First-principles data

* V₄Bi₆SrO₂₀ (P1̄, no. 2): GW (G0W0@r2SCAN) theoretical smallest direct gap 4.62 eV, renormalisation factor Z at the valence-band maximum 0.76, Z factor at the conduction band edge 0.75, theoretical Eg (with SOC) 4.37 eV, theoretical lowest direct energy gap with spin–orbit effects 4.45 eV
* MoWZrO₈ (P3m1, no. 156): r2SCAN+rVV10 shifted to the HSE06 gap long-wavelength refractive index 2.01, optical permittivity ε_opt 4.04, 589 nm refractive index 2.06, long-wavelength Δn 0.032, optical anisotropy Δn (589 nm) 0.034, Abbe number (νd) 27
* Ti₅Cr₂O₁₃ (P1̄, no. 2): r2SCAN+U modulus of rigidity 112 GPa, elastic modulus 284 GPa, ν 0.27, D_calc 4.43 g/cc, bulk modulus under hydrostatic loading 202 GPa, universal anisotropy 0.62
* Ir₅CoHf₆ (P2/m, no. 10): DFT (r2SCAN) 5d-projected electron count per Hf site in the occupied bands 3.0, band center ε_5d − EF of occupied Hf states -3.32 eV, 3d-projected electron count per Co site in the occupied bands 7.7, band center ε_3d − EF of occupied Co states -2.44 eV, 5d-projected electron count per Ir site in the occupied bands 7.9, band center ε_5d − EF of occupied Ir states -3.57 eV